Computed values

Al6 Mn1 Ru5 [Immm] by DFT (r2SCAN) => Mn 3d electron count per atom (filled states) 5.6, occupied Mn 3d band center relative to the Fermi level -2.84 eV, Ru 4d electron count per atom (filled states) 7.7, occupied Ru 4d band center relative to the Fermi level -2.18 eV, Al 3p electron count per atom (filled states) 2.0, occupied Al 3p band center relative to the Fermi level -3.77 eV